Simulation summary

* monoclinic HfO2 [P21/c], vanadium (V, which isn't a vacancy) on Hf's site, charge +2, spin 1/2, about C1 symmetry, nucleus: V with 6 O at 1.73 to 2.25 Å, part of the defect, 2.85 Å from the atom with the most spin: PBEsol on HSE06 geometries (remark: a lower, rearranged state exists) local spin population from Voronoi analysis -0.009 electrons